Calculated properties

- RuRh3, (100) surface slab, ≈8 Å thick, Ru → Os substitution at the outermost Ru sites: r2SCAN work function 5.2 eV
- Rh8Cu in #139, (110) surface, 11.3 Å thick layer: r2SCAN+D3(BJ) work function 5.1 eV
- Ni5GaSe2, neutral antisite Se on the Ga sublattice (SeGa) in a sheet, 32-atom supercell: PBEsol work function 4.5 eV
- HfZr4Zn in #123, (110) surface, 6.6 Å thick layer: optB88-vdW work function 4.2 eV